Computed values

According to DFT-HSE06, N on O's site next to Nb on Zr's site in monoclinic ZrO2 (space group P21/c) (charge +1, spin 1/2, on the O site with 3 Zr at a mean 2.09 Å, about C1 symmetry, nucleus: Zr with 6 O at 2.03 to 2.27 Å and 1 N at 2.25 Å, 2.25 Å from the atom with the most spin) (remark: not checked against measurements; this charge is never the stable one) has a quadrupole interaction constant eQV_zz/h for zirconium-91 of -26.7 MHz and an asymmetry parameter of the electric-field-gradient (EFG) tensor of 0.55.